Calculated properties

With LAK on r2SCAN geometries, we obtain for an O atom (neighbours Ga at 1.89 Å (which has 4 O), Zn at 1.98 Å (4 O), Zn at 2.07 Å (4 O), In at 2.24 Å (5 O); 3.23 Å from the defect) at an O vacancy (charge +2; the missing O was bonded to 1 In, 1 Ga and 1 Zn; nearest metals Zn at 2.0 Å, Ga at 2.3 Å, In at 2.5 Å, Ga at 3.1 Å and Ga at 3.3 Å) in a-InGaZnO4 (remark: such values missed their lab check; a learned potential made the glass) a ¹⁷O QCC (C_Q) of -1.79 MHz and an electric field gradient asymmetry parameter of 0.46.